[RPBE] BeZnSe2(11-20) surface [#156], thickness t = 7.7 Å: E_vac − E_VBM = 5.84 eV
[DFT (PBEsol)] TiTaO4 [I41md], (110) surface, 9.5 Å film: E_vac − E_VBM = 4.64 eV
[DFT (PBEsol)] HfSe2, free-standing 2D crystal, in-plane strain εxx = εyy = -0.8%: E_vac − E_VBM = 5.36 eV
[RPBE+D3(BJ)] tetradymite-type Bi2SeTe2, free-standing 2D crystal, number of layers: 1: E_vac − E_VBM = 5.38 eV
[DFT (PBEsol)] α-PbO, free-standing 2D crystal, N = 2 layers: E_vac − E_VBM = 4.19 eV
[revTPSS] Sn2SSe [Pmc21], sheet, 3 layers (remark: doubtful): E_vac − E_VBM = 4.17 eV
[DFT (LDA)] Ge2NBr [#31], free-standing 2D crystal, N = 2 layers: E_vac − E_VBM = 5.73 eV
[DFT (PBEsol)] GeSc2Se2Te2(100) surface [#44], thickness t = 8.4 Å: E_vac − E_VBM = 4.55 eV
[DFT (PBE)] MgSiN2(11-20) surface [#156], thickness t = 9.3 Å: E_vac − E_VBM = 4.70 eV
[HSEsol] In2AlSb2As(11-20) surface [#156], thickness t = 11.1 Å: E_vac − E_VBM = 5.25 eV
[DFT (PBE)] Si3CSn2 [Imm2], (100) surface, 11.2 Å film: E_vac − E_VBM = 4.62 eV
[r2SCAN+SOC] Al3N2As(100) surface [#44], thickness t = 6.6 Å: E_vac − E_VBM = 5.55 eV